Task: estimate the r2SCAN+rVV10 result for a neutral Zr-on-V antisite in ZrVO4F (C2/m) (28-atom cell, from the pure elements).
Answer: formation energy 1.0 eV

Task: estimate the rev-vdW-DF2 result for Hg2 Se3 Zn1 (P1).
Answer: m_e* 0.50 m_0

Task: estimate the r2SCAN result for a zirconium substitutional on calcium (Zr_Ca) in Ca1 In4 Mg1 Ni2 (Amm2) (1 of 4 replaced).
Answer: DOS near E_F (about ±0.4 eV) 0.425 states/eV per atom

Task: estimate the r2SCAN result for Fe3 Li4 Nb1 O12 (P2) (remark: not the ground state).
Answer: computed maximum gap around the Fermi energy 0.357 eV and computed E_gap (HOMO-LUMO) 0.357 eV